Computed values

formula  symmetry  case  method  remark  result
gas-phase oxidative addition Rh(EtCp) + HBr → RhH(EtCp)Br  -  -  PBE0-D3(BJ)//ωB97X-D3(BJ)  the same calculation in ωB97M-V missed its lab check on transition metals' reaction enthalpies  enthalpy change of the reaction at 298 K -225.8 kJ mol⁻¹
uncovered (0001) face of cobalt  -  C atom (bonded to 2 H and 2 C; one of 2 alike) of intact adsorbed butanal, coverage 1.19 per nm²  r2SCAN ΔSCF on r2SCAN+rVV10 geometries  not checked against measurements; the hole is probably overscreened in this small cell; a charge-transfer final state, so the main line may lie higher  core-level C 1s binding-energy shift (relative to C bonded to 2 H and 2 C in gaseous butanal, a mean over 2 such atoms, after adding the adsorbate-free surface's work function) -1.11 eV; final-state (screening) part of the C 1s shift (relative to C bonded to 2 H and 2 C in gaseous butanal, a mean over 2 such atoms, after adding the adsorbate-free surface's work function) -1.83 eV
gas-phase dissociative ionization e⁻ + Mn(OH)(hfac) → Mn(hfac) + OH⁺ + 2 e⁻  -  hfac: hexafluoroacetylacetonato  PBE0-D3(BJ)//ωB97X-D3(BJ)  not checked against measurements  E_th (thermochemical, 0 K) 17.14 eV
ZrSSe/SnSe₂ heterobilayer (ZrSSe on top, Se-Zr-S from the bottom) with the top layer slid 1/6 of the long cell diagonal from AbC CaB stacking  -  sites lettered from the bottom, anions in capitals, strained to a common lattice, AbC AbC is at 1/3  r2SCAN+rVV10  not checked against measurements  ΔE_stack vs. AbC AbC 51.55 meV per unit cell; interlayer distance between facing atomic planes 3.488 Å; ΔV (top vacuum − bottom vacuum) 7.6 mV
gaseous MgCp(OtBu)  -  name: (tert-butoxo)(cyclopentadienyl)magnesium  B2GP-PLYP-D3(BJ)//ωB97X-D3(BJ)  not checked against measurements  vertical ionization energy 8.88 eV; adiabatic ionization energy (AIE) 8.48 eV
first intermediate in the aqueous cleavage of the Si-N bond of SiF2-NH in the ring SiF2NH(SiH2NH)3 (a cluster model of silicon nitride) by water (helped by H3PO4)  -  3 further explicit waters, etchant at 1 mol/L, associative path; at this point: adduct  B3LYP-D4/C-PCM  -  interatomic distance r(Si-N) for the bond to the departing group 1.726 Å; silicon–oxygen distance in the new bond 1.814 Å; ∠(new ligand–central atom–leaving group) 91 deg
IrSi  Pnma  W on Si's site, rich limits set by the pure elements or spontaneous vacancies, ignoring other compounds  DFT-r2SCAN  not checked against measurements  solution energy of W under Ir-rich conditions, relative to bulk W 1.04 eV; solution energy of W under Si-rich conditions, relative to bulk W 2.51 eV
gas-phase dissociative ionization e⁻ + MgCp2(NH3) → MgCp(NH3)⁺ + Cp + 2 e⁻  -  -  B2GP-PLYP-D3(BJ)//ωB97X-D3(BJ)  not checked against measurements  E_th (thermochemical, 0 K) 8.09 eV
hydroxylated α-Al2O3(0001), with 15.3 bridging OH per nm²  -  band of the Al-O stretch of OH bonded to two Al (2 modes per cell) at the reacting site after the step O-SiMe3* + ZnEt2 → O-ZnEt* + SiMe3Et (earlier: SiMe3(NMe2) binds at O-H and loses NMe2 as HNMe2), 1.4 nm² cell  rev-vdW-DF2  the product may have lower forms  mean internuclear distance r of the bonds taking part in the stretch 1.831 Å
the gas-phase protolysis Co(acac)2 + (CH3)2NNH2 → Co(CH3N(CH3)NH)(acac) + Hacac  -  Hacac: acetylacetone (enol), acac: acetylacetonate  collision-limit rate theory on ωB97M-V//ωB97X-D3(BJ)  this method missed its lab check on rates; no saddle was found, and the real rate may be far lower; a ground state's spin is unsure  base-10 logarithm of an upper bound on the probability of reaction per collision (100 °C, high-pressure limit) -17.2; base-10 logarithm of an upper bound on the probability of reaction per collision (200 °C, high-pressure limit) -13.3; base-10 logarithm of an upper bound on the probability of reaction per collision (300 °C, high-pressure limit) -10.7; base-10 logarithm of an upper bound on the probability of reaction per collision (400 °C, high-pressure limit) -8.9
amorphous Ga-Zn-O with Ga:Zn = 1:2  -  O atom (bonded to 1 Ga and 3 Zn; to 2 Ga and 1 Zn without the defect; 2.58 Å from the defect) at interstitial H (charge -1; as H on metal; nearest metals Ga at 1.6 Å, Ga at 2.4 Å, Zn at 3.0 Å, Zn at 3.2 Å and Zn at 3.3 Å)  LAK on r2SCAN geometries  such values missed their lab check; a learned potential made the glass; usually not the lowest form at this charge; includes a lasting rearrangement of the glass  ¹⁷O quadrupole coupling constant (C_Q) 3.07 MHz
bare (101) surface of anatase TiO₂  -  Cl atom (bonded to Ti of the surface) of reacted SiCl4 (split into Cl3Si (on O and Ti) and Cl (on Ti)), coverage 0.86 per nm²  r2SCAN on r2SCAN+rVV10 geometries  other products may be lower  net Bader charge of the chlorine atom in the ground state -0.55 e; Bader charge on core-ionised Cl, counting the hole's positive charge 0.08 e; ΔN_Bader of the adsorbate (core-hole state minus ground state, overestimates charge transfer) 0.33
aqueous cleavage of the Ti-N bond of Ti(OOH)(OH)2-NHTi(OH)3 (a cluster model of titanium nitride in peroxide) by F⁻  -  3 further explicit waters, etchant at 1 mol/L, a path on which the metal first binds the new group  PBE0-D3(BJ)/SMD//B3LYP-D4  this method missed its lab check; the metal has fewer neighbors than in many solids, so may react far more easily than its film; the metal may hold too few waters; ωB97M-V's barriers on metals are below measured ones; forms with a further bridge, which can be much lower, were left out  maximum Gibbs energy rise from the reactants or any minimum to a later transition state at 25 °C 41.1 kJ mol⁻¹; decadic logarithm of the Eyring–Polanyi rate per bond in s⁻¹ at 25 °C with etchant at 1 mol dm⁻³ 5.6
bare Cu(110)  -  ordered monolayer of the phosphonic acid C4H11O3P (R-PO(OH)2 → RPO3H* + ½ H2, R = butyl), 4.46 molecules per nm², 2 per cell  r2SCAN+rVV10 on rev-vdW-DF2 geometries  this kind of calculation missed its lab check; such changes were mostly too negative; a thicker slab binds a little more weakly  ΔΦ -0.47 eV
monoclinic Ga₂O₃  -  nearest-neighbor Al_Ga–Ca_Ga pair, charge 0, spin 1/2, on the Ga site with 6 O at a mean 2.00 Å and the Ga site with 6 O at a mean 2.00 Å, about C1 symmetry, nucleus: Ca with 6 O at 2.14 to 2.32 Å, part of the defect, 2.32 Å from the atom with the most spin  DD-PBE0 on HSE06 geometries  -  ⁴³Ca nuclear quadrupole coupling constant -4.36 MHz; site spin magnetisation (Voronoi-cell integration) -0.002 electrons
α-cristobalite SiO₂(101) with single silanols (one OH per surface Si) at 4.9 per nm²  -  reaction O-Hf(C5H5)2Me* + H2O → O-Hf(C5H5)2(OH)* + CH4 (co-reactant's ligand exchange; following O-H* + HfCp2Me2 → O-Hf(C5H5)2Me* + CH4; the grafted Hf is bonded to one O of the surface), 1.63 nm² cell  transition-state theory on r2SCAN+rVV10  this method missed its lab check on barriers; the saddle may be that of another motion  lg(k/s⁻¹), adsorbed state → TS, at 300 °C 4.2; lg(k/s⁻¹), adsorbed state → TS, at 400 °C 5.5
uncovered (0001) face of ruthenium  -  band of the Ru-F stretch of F bonded to Ru and W (2 modes per cell) at the reacting site after the step WF4* → WF3* + F* (earlier: WF6 dissociates at its bond to F, then the fragment gives F to the face), 1.0 nm² cell  r2SCAN+rVV10  the product may have lower forms  mean internuclear distance r of the bonds taking part in the stretch 2.224 Å; k_∥ (Cartesian, interatomic, along the bond) 3.4 eV/Å²; contribution of the assigned motion to the band 77 %
amorphous In-Ga-O with In:Ga = 1:1  -  O atom (bonded to 1 In and 2 Ga; to 2 In and 2 Ga without the defect; 2.46 Å from the defect) at an O vacancy holding one H (charge +1; as H on metal; the missing O was bonded to 1 In and 2 Ga; nearest metals Ga at 1.9 Å, In at 2.3 Å, Ga at 2.8 Å, In at 3.5 Å and In at 3.6 Å)  DFT-r2SCAN  not checked against measurements; a learned potential made the glass; without the cell's charged background, about 0.2 eV higher per unit of positive charge; with the core hole its sign may differ  initial-state O 1s core-level binding energy shift relative to the O average in the defect-free film -0.06 eV; initial-state oxygen 1s core-electron binding energy minus that of the same atom without the defect 0.05 eV
the reaction SiH3N(CH3)2* → SiH2N(CH3)2* + H* on Ni/Si-terminated NiSi(111) precovered with 1.9 dmap per nm²  -  1.54 nm² cell, dmap: 1-dimethylamino-2-propoxide  r2SCAN+rVV10//rev-vdW-DF2  the same calculation in rev-vdW-DF2 missed its lab check on clean surfaces' barriers; the layer has a lower arrangement that the search missed; any barrier to entering the layer is left out  saddle-point energy with respect to the gaseous reactant -1.11 eV
(2×2)-O/Ir(111), 0.25 ML in fcc hollow sites  -  band of the antisymmetric C-H stretch of CH2 bonded to C and Ir (one mode per cell) at the reacting site after the step Pt(MeCp)Me3 → C9H15Pt* + H* (Pt(MeCp)Me3 dissociates at a C-H bond of the ring's methyl), 1.0 nm² cell  r2SCAN+rVV10  not checked against measurements; the product may have lower forms  infrared band strength per cell for out-of-plane polarisation 0.3 km/mol
β-Si₃N₄  -  nearest-neighbor C_Si–V_N pair, on the N site with 3 Si neighbours at a mean 1.74 Å, net spin 1 μB at charge 0 and 0 μB at charge -1, in a metastable form at charge 0  DFT-HSE06  such barriers missed their lab check, and real ones can be far lower  classical electron-capture energy barrier from the crossing of the configuration-coordinate curves, initial charge 0 0.63 eV; Marcus barrier for electron capture in charge state 0 0.31 eV; E_b,p (classical, CC diagram, q = -1 before capture) 1.59 eV; non-radiative hole-capture barrier by Marcus theory, starting from charge state -1 1.40 eV
(Mg, W)-codoped t-Hf₀.₅Zr₀.₅O₂ (P42/nmc) with dopants on 6.25% and 6.25% of cation sites, respectively  -  stress-free, one quasi-random Hf14Zr14Mg2W2O64 cell  DFT-PBEsol  the same calculation in r2SCAN+rVV10 missed its lab check; the tetragonal cell is distorted, and is tetragonal only on average  energy relative to the polar orthorhombic Pca2_1 phase 25.3 meV per formula unit
Mo  Im3̄m  ordered alloy with La on 1 of 16 Mo sites, neutral Mo15La cell of symmetry Pm-3m, in tension along [100], other stresses relaxed  DFT-r2SCAN  -  transverse strain ε_⊥ orthogonal to [010] and the load under an applied tensile strain of 10.5% -2.5 %; transverse strain ε_⊥ orthogonal to [010] and the load under an applied tensile strain of 11.2% -2.7 %; transverse strain ε_⊥ orthogonal to [010] and the load under an applied tensile strain of 11.9% -2.9 %; transverse strain ε_⊥ orthogonal to [010] and the load under an applied tensile strain of 12.5% -3.1 %
gaseous SnCl3(NHMe)  -  name: trichloro(methylamido)tin  binary-encounter-Bethe (BEB) theory on G0W0 levels//ωB97X-D3(BJ)  not checked against measurements  k_iz (Maxwellian, T_e = 2 eV) 3.3e-16 m³/s; k_iz (Maxwellian, T_e = 3 eV) 3.3e-15 m³/s; k_iz (Maxwellian, T_e = 5 eV) 2.4e-14 m³/s; k_iz (Maxwellian, T_e = 10 eV) 1.3e-13 m³/s